First-principles data

1. BaCaMg (P4/nmm): r2SCAN+SOC enthalpy of formation -0.04 eV per atom
2. Be2Zn3S4Se (I-4m2): hybrid DFT (HSE06) B<sub>0</sub> 80 GPa
3. AsBiCd<sub>2</sub>KNa (Imm2, orthorhombic): DFT (r2SCAN) cell volume per atom 29.1 A^3/atom
4. Cu2GeS2Te (Imm2): DFT (PBEsol) B<sub>0</sub> 75 GPa
5. GeRu<sub>4</sub>Zr<sub>3</sub> (Im-3m, cubic): rev-vdW-DF2 calculated E<sub>g</sub> 0.00 eV
6. Hg3Zn2Te5 (I-4m2), -1.2% uniaxial strain along [001]: DFT (PBEsol) (remark: without LO-TO splitting) top zone-centre optical mode 178 cm⁻¹
7. I<sub>4</sub>K<sub>2</sub>LiTl (P2/m, monoclinic): DFT (PBEsol) direction-averaged hole mass m<sub>h</sub> (harmonic mean) 0.936 mₑ, Voigt–Reuss–Hill shear modulus 7.08 GPa, VRH-averaged elastic modulus E 18.43 GPa, ν<sub>VRH</sub> 0.301, polycrystalline longitudinal sound velocity 2.403 km/s
8. AlAs<sub>2</sub>Ga<sub>5</sub>P<sub>4</sub> (Pmm2, orthorhombic): DFT (PBEsol) cell volume per atom 21.0 A^3/atom